Computed values

InMg2AgSe4 in I-42m, No. 121 by r2SCAN+rVV10 shifted to the HSE06 gap → long-wavelength index of refraction 2.35, high-frequency dielectric constant ε∞ 5.50, refractive index n (λ = 589 nm) 2.57, double refraction at long wavelengths 0.022, birefringence at a wavelength of 589 nm 0.054, photon energy at which the direct absorption coefficient reaches 1 μm⁻¹ 2.24 eV
CoCuP2O7 in P1, No. 1 by r2SCAN+U → spacing between the uppermost valence band and the next one of like spin 0.04 eV
C16H16ClNO3S in P21 by r2SCAN+rVV10 → splitting of the top two valence bands 0.00 eV
InTi4C2S in P-6m2, No. 187 by r²SCAN → real permittivity ε′ at 633 nm 4.2, ε2 at 633 nm 22